According to r2SCAN+rVV10, Tl<sub>3</sub>LaSc<sub>2</sub>Te<sub>6</sub> [C2/m] has a calculated lowest direct energy gap with spin–orbit effects of 0.78 eV.

According to r2SCAN+rVV10, Tl<sub>2</sub>SnGeBr<sub>6</sub> [P2<sub>1</sub>/c] has a calculated lowest direct energy gap with spin–orbit effects of 1.17 eV.

At the r2SCAN+rVV10 level, YSc3Te6 [P21/m] shows a calculated lowest direct energy gap with spin–orbit effects of 0.23 eV.

At the r²SCAN level, Na7O2I3 [I4/mmm] shows a calculated lowest direct energy gap with spin–orbit effects of 2.88 eV.

At the r²SCAN level, BiScIn<sub>2</sub>O<sub>6</sub> [R3] shows a calculated lowest direct energy gap with spin–orbit effects of 2.91 eV.

According to r2SCAN+rVV10, Na<sub>3</sub>Ba<sub>2</sub>PaTe<sub>6</sub> [C2/m] has a calculated lowest direct energy gap with spin–orbit effects of 1.13 eV.

According to r²SCAN, HfSn(PO4)2 [C2/m] has a calculated lowest direct energy gap with spin–orbit effects of 4.24 eV.

According to r2SCAN+rVV10, C<sub>6</sub>H<sub>5</sub>O<sub>3</sub>PSn [Cc] has a calculated lowest direct energy gap with spin–orbit effects of 3.83 eV.

According to r2SCAN+rVV10, Ba6SbP2I3 [C2/m] has a calculated lowest direct energy gap with spin–orbit effects of 1.26 eV.

According to r²SCAN, La2ZrN2Te2 [I4/mmm] has a calculated lowest direct energy gap with spin–orbit effects of 0.54 eV.

At the r2SCAN+rVV10 level, RbKSnSe<sub>2</sub>S [P-1] shows a calculated lowest direct energy gap with spin–orbit effects of 2.35 eV.

According to r²SCAN, RaTc<sub>2</sub>O<sub>8</sub> [C2/m] has a calculated lowest direct energy gap with spin–orbit effects of 3.74 eV.

According to r2SCAN+rVV10, C<sub>10</sub>H<sub>16</sub>CuIN<sub>4</sub>Se<sub>2</sub> [C2/c] has a calculated lowest direct energy gap with spin–orbit effects of 3.09 eV.

At the r2SCAN+rVV10 level, CsCuPo [C2/m] shows a calculated lowest direct energy gap with spin–orbit effects of 0.30 eV.

According to r2SCAN+rVV10, C<sub>4</sub>H<sub>6</sub>PtS<sub>6</sub> [P2<sub>1</sub>/c] has a calculated lowest direct energy gap with spin–orbit effects of 1.21 eV.

At the r²SCAN level, Ba<sub>5</sub>B<sub>4</sub>TeO<sub>14</sub> [P4/mnc] shows a calculated lowest direct energy gap with spin–orbit effects of 3.60 eV.